DFT results

Within r2SCAN, a La-for-Zr substitution complexed with a Sc-for-Hf substitution in HfZrO4 (Pc) (an ordered alloy, in its lowest form at each charge) (remark: not checked against measurements) is found to have a relaxation volume (charge 0) of 13.0 Å³, a slope of the formation energy with tensile biaxial strain in the (001) plane (charge 0) of -186 meV/% and a slope of the formation energy with tensile strain under uniaxial stress along [100] (charge 0) of -72 meV/%.
A Zr atom (in a molecule with no bond to the surface; bonded to 4 N) of intact adsorbed Zr(NMe2)4 on (101) face of alpha-cristobalite SiO2 carrying 4.9 hydroxyls per square nanometre as single silanols (coverage 0.61 per nm²) was studied in HSE06 ΔSCF on r2SCAN+rVV10 geometries (remark: its lab check passed, but had no case like this; its calibration, in a metal, may not carry over; at best metastable, as a reacted form is lower; less sure for a transition metal in a compound), where its core-level Zr 3d5/2 binding energy (from the vacuum level of the adsorbate-free surface, calibrated to one measured line) equals 186.04 eV.
the surface reaction TiF4* → TiF3* + F* over Al-terminated Al3Ti(110) with a preadsorbed F density of 15.0 per nm² (1.4 nm² cell) was studied in RPBE//rev-vdW-DF2 (remark: the layer has a lower arrangement that the search missed; the surface itself rearranges; the layer rearranges into a higher form than its reference, and a lower one may exist; may include a further rebuilding of the surface; a lower path, on which other bonds change too, may exist; only an estimate, as no saddle converged; it binds differently on the clean surface), where its energy of the transition state less that on the clean surface, both relative to the gas equals 3.82 eV.
InAs (F-43m) (under a constant hydrostatic pressure of 4 GPa, in tension along [100], other stresses relaxed, stress and strain counted from the hydrostatic state) was studied in HSE06 on r2SCAN geometries (remark: past the first instability in r2SCAN; on a coarse k-mesh that may miss the band edges), where its band gap (at r2SCAN's highest stress) equals 0.00 eV.
Within PBEsol (partly with r2SCAN force constants) + T-matrix and Boltzmann transport, interstitial Fe in β-Ga2O3 (C2/m) (charge +3, 5 unpaired electrons, no free-carrier scattering, averaged over directions) (remark: the same calculation in r2SCAN missed its lab check on dopants that give free carriers; the defect's scattering is probably a little low; leaves out scattering by the defect's spin or reorientation; rough, as a distortion around the defect is nearly unstable) is found to have a lattice thermal conductivity at 300 K (1e17 defects/cm³) of 17.0 W/(m K), a lattice thermal conductivity at 300 K (1e18 defects/cm³) of 16.8 W/(m K), a lattice thermal conductivity at 300 K (1e19 defects/cm³) of 15.7 W/(m K), a lattice thermal conductivity at 300 K (1e20 defects/cm³) of 10.8 W/(m K) and a lattice thermal conductivity at 300 K (1e21 defects/cm³) of 5.11 W/(m K).
Within rev-vdW-DF2, the elementary step AlCl2F* + * → AlClF* + Cl* on NiAl(100) with Al termination is found to have a Al-Cl distance in the transition state (breaking bond) of 3.33 Å, a magnitude of the transition state's imaginary frequency (rigid slab) of 74 cm-1, a net Bader charge on the adsorbate in the transition state of -1.60 e and a zero-point correction to the forward barrier of -0.02 eV.
Within r2SCAN, an O atom (bonded to 1 In, 1 Ga and 2 Zn; 3.53 Å from the defect) at interstitial H (charge +1; as a hydroxyl; nearest metals Zn at 2.4 Å, Zn at 2.4 Å, In at 2.5 Å, In at 2.6 Å and Ga at 2.7 Å) in amorphous In-Ga-Zn oxide (In:Ga:Zn = 2:1:2) (remark: not checked against measurements; a learned potential made the glass; without the cell's charged background, about 0.2 eV higher per unit of positive charge; with the core hole its sign may differ) is found to have an initial-state O 1s binding-energy shift (relative to its element's mean in the defect-free film) of 0.43 eV and an initial-state O 1s binding-energy shift (relative to the same atom without the defect) of 0.13 eV.
Within r2SCAN+rVV10, the reaction Al* + 3 HCl(g) + 2 PEt3(g) → Al vacancy holding 3 H + AlCl3(PEt3)2(g) at a top Al atom (originally bonded to 3 O) on α-Al2O3 (0001), clean surface (1.37 nm² cell) (remark: not checked against measurements) is found to have an overall reaction energy per atom removed of -3.90 eV.
Within r2SCAN ΔSCF on r2SCAN+rVV10 geometries, an N atom (in C8H25HfN4; bonded to H, 2 C and Hf) of reacted Hf(NMe2)4 (split into C6H18HfN3 (on O) and C2H7N (with H from the slab, with no bond to the surface)) on (10-10)-oriented AlN whose outermost Al atoms each carry one OH and whose outermost N atoms each carry one H (coverage 1.08 per nm²) (remark: its lab check passed, but had no case like this; the surface is metastable, as it has a lower form; other products may be lower) is found to have a core-level N 1s binding energy (from the vacuum level of the adsorbate-free surface, calibrated to one measured line) of 404.19 eV, a core-level N 1s binding-energy shift (relative to the substrate's own line) of 2.41 eV, an initial-state part of the N 1s shift (relative to the substrate's own line) of 1.28 eV and a final-state (screening) part of the N 1s shift (relative to the substrate's own line) of 1.13 eV.
Within harmonic transition-state theory on RPBE//rev-vdW-DF2, the Si3H8* → SiH3SiH2SiH2* + H* step on Si-terminated t-MoSi2(112) at a N(CH3)2 precoverage of 4.0 nm⁻² (1.24 nm² cell) (remark: the reactant is unbound in this method, so this means little) is found to have a log10 of the forward rate constant in s⁻¹ (200 °C) of -2.9, a log10 of the forward rate constant in s⁻¹ (300 °C) of -0.2 and a log10 of the forward rate constant in s⁻¹ (400 °C) of 1.6.
the elementary step AlH3(N(CH3)3)(ads) → AlH3(ads) + N(CH3)3(ads) on Mo(110) bearing an O precoverage of 10.7 nm⁻² (1.12 nm² cell) was studied in harmonic transition-state theory on rev-vdW-DF2 (remark: this method missed its lab check on clean surfaces' barriers; the layer has a lower arrangement that the search missed; the layer rearranges into a higher form than its reference, and a lower one may exist; only an estimate, as no saddle converged; may be too fast, as any rise to the separated fragments isn't counted; further bonds break past the saddle), where its log10 of the reaction probability per collision from the gas (300 °C, if the layer doesn't block it) equals 0.0.
Within PBEsol on HSE06 geometries, a La-for-Hf substitution complexed with a S-for-O substitution in monoclinic HfO2 (charge 0, spin 1/2, on the O site with 3 Hf at a mean 2.08 Å, about C1 symmetry, nucleus: La with 6 O at 2.24 to 2.45 Å and 1 S at 2.94 Å, part of the defect, 2.94 Å from the atom with the most spin) (remark: this charge is never the stable one) is found to have a net spin on the atom (in its Voronoi cell) of 0.027 electrons.
B at a vacancy trap site in Ni (Fm-3m) (ferromagnetic, vacancies in equilibrium, under 1 bar each of B2H6 and H2, if no compound forms) was studied in r2SCAN on rescaled RPBE geometries (remark: not checked against measurements; this functional tends to overestimate metals' moments), where its log10 of the solubility in B atoms per host atom (100 °C) equals -4.9.
Rh (Fm-3m) (in tension along [211], other stresses relaxed) was studied in r2SCAN (remark: run without spin, though a magnetic state lies lower at the highest stress), where its transverse strain (along [01-1], at 1% tensile strain) equals -0.3 %, its transverse strain (along [01-1], at 2.5% tensile strain) equals -0.7 %, its transverse strain (along [01-1], at 5% tensile strain) equals -1.2 % and its transverse strain (along [01-1], at 7.5% tensile strain) equals -1.6 %.
oxygen vacancy near the Al2SiO5/GaN(0001) interface (3.0 Å into the amorphous Al2SiO5 from interface 1, the Ga face, (0001), of GaN against Al2SiO5, at a site bonded to 1 Al + 1 Si) was studied in HSE06 (remark: one site in one model), where its net spin moment (charge state 0) equals 0.00 μB and its shortest distance across the vacancy, Si-Al (charge state 0) equals 2.67 Å.
Mg_3 on clean InP(110) (lowest form found, unreacted with the surface) was studied in rev-vdW-DF2 (remark: the same calculation in r2SCAN+rVV10 missed its lab check; may include a change of the surface itself; the intact adatom is only metastable; a cluster fell apart in this method; the flat form isn't level), where its binding energy per atom against isolated adatoms (positive if bound) equals -0.03 eV and its energy to detach one atom as an isolated adatom equals 0.35 eV.